{"formula": "Ba₂CaB₂SeS₅", "sg": "Cm, #8", "xc": "SevenNet-l3i5+D3(BJ) (machine-learned potential)", "E_form [eV per atom]": -1.49}
{"formula": "Hg₅Se₄Te", "sg": "R3m, #160", "case": "lattice parameters set to Cd₅Se₄Te values", "xc": "DFT-r2SCAN", "remark": "without LO-TO splitting", "maximum zone-center phonon frequency (no LO-TO splitting) [1/cm]": 178}